Simulation summary

With LC-ωPBE-D3(BJ)/SMD//B3LYP-D4, we obtain for the cleavage of the Ti-N bond by aqueous F⁻ in the Ti(OH)3-NH2 cluster model of an oxidized Ti nitride surface (plus 3 explicit H2O, etchant conc. 1 M, route beginning with attachment of the incoming group to the metal) (remark: this method missed its lab check; the change with temperature is unreliable; the metal has fewer neighbors than in many solids, so may react far more easily than its film; the metal may hold too few waters; ωB97M-V's barriers on metals are below measured ones) a log10 of the pseudo-first-order Eyring rate constant per bond in s⁻¹ at 80 °C and 1 mol/L etchant of 7.4.

Calculations on a surface O atom (bonded to Si, and to Ga of the adsorbate; 0.3 Å below the adsorbate-free surface's top heavy atom) beside the adsorbed product of the step O-H* + GaMe3 → O-GaMe2* + CH4 on α-cristobalite SiO2(101) slab with single (Q3) silanols at a coverage of 4.9 nm⁻² (areal coverage of 0.61 per square nanometer) with r²SCAN ΔSCF on r²SCAN+rVV10 geometries (remark: its lab check passed, but had no case like this; the product may have lower forms) yield a binding energy Eb of the oxygen 1s level with respect to the vacuum level of the surface without adsorbates (calibrated to one measured line) of 536.40 eV, an O 1s core-level shift with respect to the substrate line of -1.58 eV, an initial-state contribution to the O 1s core-level shift relative to the substrate peak of -1.09 eV and a screening component of the substrate-referenced oxygen 1s binding-energy shift of -0.49 eV.

Calculations on the reaction BuSH → SBu* + H* (by S-H scission; BuSH = butanethiol) on bare C54-TiSi2(001) slab (simulation cell cross-section 1.57 nm²) with RPBE//r²SCAN+rVV10 (remark: not checked against measurements; the slab has a lower form) yield an adsorbed-product state energy with respect to the isolated reactants of -0.88 eV.

With HSE06 on r²SCAN geometries, we obtain for a Ga atom (neighbours O at 1.86, 1.87, 1.88 and 1.92 Å; nearest metal Ga at 2.87 Å; 2.36 Å from the defect) at an O vacancy holding two H (charge +1; as one H on metal and a hydroxyl; the missing O was bonded to 3 Ga; nearest metals Ga at 2.0 Å, Ga at 2.2 Å, Ga at 2.6 Å, Ga at 2.7 Å and Ga at 2.9 Å) in am-Ga2O3 (remark: not checked against measurements; a learned potential made the glass; this method's Ga and In couplings were 30 to 70% too small in two measured radicals; the isotropic part lacks core polarization; this form is never the stable one in HSE06) an A_iso(⁶⁹Ga) of 188 MHz, a smallest-magnitude principal component of the ⁶⁹Ga HFC tensor of 176 MHz, an intermediate-magnitude ⁶⁹Ga A-tensor principal component of 180 MHz and a principal value of A(⁶⁹Ga) with the largest magnitude of 208 MHz.

Calculations on an O atom (neighbours Ga at 1.87 Å (which has 4 O), Zn at 1.96 Å (4 O), In at 2.20 Å (5 O); H at 2.24 Å; 2.24 Å from the defect) at an O vacancy holding two H (charge +1; as two H on metals; the missing O was bonded to 1 In, 1 Ga and 1 Zn; nearest metals Zn at 1.7 Å, Ga at 2.0 Å, In at 2.3 Å, Ga at 2.8 Å and Zn at 3.6 Å) in amorphous In-Ga-Zn oxide (In:Ga:Zn = 2:1:1) with r2SCAN meta-GGA (remark: a learned potential made the glass; the structure isn't a minimum in HSE06; this form is never the stable one in HSE06) yield a s-channel spin population in the atom's projector augmented-wave sphere of 0.003 electrons and a p contribution to the atom's net spin in its projector augmented-wave (PAW) sphere of 0.091 electrons.

With harmonic transition-state theory on r²SCAN+rVV10//rev-vdW-DF2, we obtain for the decomposition of surface-bound MoO2 to surface-bound MoO and oxygen adatom on Mo(321) (remark: the same calculation in rev-vdW-DF2 missed its lab check on barriers) a log10(kf/s⁻¹) at 200 °C of 3.2, a log10(kf/s⁻¹) at 300 °C of 4.9, a log10(kf/s⁻¹) at 400 °C of 6.2 and a log10 of the backward rate constant in site⁻¹ s⁻¹ at 300 °C and unit coverages of 5.2.

In the lab, CuGa2 (P4/mmm) shows a = 2.83, c = 5.84 Å (tetragonal, cell with 3 atoms). Calculations on theta-CuGa2 [P4/mmm] with DFT (PBEsol) yield a unit-cell parameter a of 2.802 Å and a lattice parameter c of 5.747 Å.

Calculations on (Y,Ce):Hf0.5Zr0.5O2, tetragonal P42/nmc, 12.5% Y plus 6.25% Ce cation-site substitution with compensating vacancies on 3.12% of O sites (zero pressure, one Hf13Zr13Y4Ce2O62 SQS) with r²SCAN+rVV10 (remark: this method missed its lab check; the tetragonal cell is distorted, and is tetragonal only on average; nearer to cubic than to tetragonal) yield a direction-averaged clamped-strain static permittivity of 27.2, a minimum principal static dielectric constant (clamped, constant strain) of 25.8, an intermediate principal static dielectric constant (strain-clamped) of 26.8 and a highest principal component of the static clamped-strain permittivity of 28.9.

Calculations on the etch step *AlCl + *OH + HF(g) + HF(g) → *AlCl-F + HF(g) + H2O(g) (HF turning OH into H2O, with a second HF as the proton's relay) on chlorinated α-Al2O3(0001) (terminal Cl: 5.1 nm⁻², bridging OH: 5.1 nm⁻²) (supercell cross-section 1.37 nm²) with HSE06-D3(BJ)//r²SCAN+rVV10 yield an E_LUMO of the reacted slab (E_vac = 0, any gas product removed) of -2.63 eV.

With ωB97M-V//ωB97X-D3(BJ), we obtain for the reactant complex of the gas-phase oxidative addition Ru(dmbd)(CO)2 + CH3CH2I → Ru(C2H5)(dmbd)I(CO)2 (singlet; dmbd: 2,3-dimethylbutadiene) (remark: not checked against measurements) a H(298 K) − ΣH(free reactants, 298 K) of -89.5 kJ/mol.

With r²SCAN+rVV10, we obtain for the reaction Hf(OtBu)4 → C16H35HfO4* + H* (by C-H scission; Hf(OtBu)4 = tetrakis(tert-butoxo)hafnium) at a full inhibitor layer of ethanol (bound by EtOH → C2H5O* + ½ H2; 4.7 per nm²) on clean Cu(111) (simulation cell cross-section 1.48 nm²) (remark: not checked against measurements; an unconfirmed saddle; the inhibitors move aside, over an unknown barrier) an apparent barrier (transition state vs. separated reactants) of 0.83 eV, an activation energy from the adsorbed state of 1.76 eV and a shift of the transition-state energy by the inhibitor, inhibited less uninhibited surface, each at its best site of 1.18 eV.

Calculations on O_N in rocksalt NZr [#225] with DFT (PBEsol) (remark: not checked against measurements) yield an isotropic elastic dipole (positive for lattice expansion) of 0.3 eV.

With LC-ωPBE-D3(BJ)/SMD//B3LYP-D4, we obtain for the rupture of the Si–N linkage upon HF2⁻ attack on Si(NH2)2F–NHSiH3 (a molecular model of silicon nitride) in aqueous media (1 further explicit water, etchant at 1 mol/L, associative path) (remark: this method missed its lab check; in ωB97M-V/SMD it lies below a neighboring minimum, so is no barrier from that side; with so few waters the separated reactants lie too high, so the etchant seems too reactive) a ΔG(TS2, 2 H transfers) vs. separated reactants at 25 °C of 17.6 kJ/mol, a relative Gibbs energy of TS4 (hydrogen transfer, 25 °C, separated reactants taken as zero) of 26.6 kJ/mol and a ΔG‡ of the Si-N bond-breaking transition state TS6 with respect to the separated reactants at 25 °C of 40.2 kJ/mol.

Calculations on Si substituting for Al at the coincidence interface of Al3Sc(111) with N-terminated TiN(111) (substituting on the most compressed Al site, one solute atom per 0.87 nm², matched at 1:4 surface cells, rotated by 0°, TiN strained by -3.4% and -3.4%) with r2SCAN meta-GGA (remark: not checked against measurements; an idealized interface, with no sites tried inside the TiN) yield a ΔE_seg from a substitutional site in bulk Al3Sc (negative = attractive) of 0.92 eV.

With HSE06 (partly with r²SCAN force constants) + T-matrix and Boltzmann transport, we obtain for the tin monovacancy (V_Sn) in tetragonal rutile O2Sn (-4 charge state, 1 × 10²⁰ defects per cm³, excluding phonon scattering by free carriers) (remark: the same calculation in r2SCAN missed its lab check on dopants that give free carriers; the defect's scattering is probably a little low; the change in the bonds probably reaches beyond the atoms calculated; a lower structure may have been missed; this charge state may not be the stable one) an average phonon-defect scattering rate at 1.5 THz of 8.0 ns⁻¹, an average phonon-defect scattering rate at 2 THz of 32 ns⁻¹, an average phonon-defect scattering rate at 3 THz of 130 ns⁻¹, an average phonon-defect scattering rate at 4 THz of 140 ns⁻¹, an average phonon-defect scattering rate at 6 THz of 240 ns⁻¹ and an average phonon-defect scattering rate at 8 THz of 140 ns⁻¹.

With B3LYP-D4/C-PCM, we obtain for the first transition state in the aqueous cleavage of the Si-Si bond of Si(OH)3-SiH3 (a cluster model of silicon) by OH⁻ (6 further explicit waters, etchant at 1 mol/L, associative path; at this point: Si-O forms and H transfer) a Si–Si distance to the leaving group of 2.333 Å, an imaginary frequency magnitude of 172 cm^-1, a forming Si–O bond distance of 2.386 Å and an angle between the incoming and leaving groups at the reaction center of 79 deg.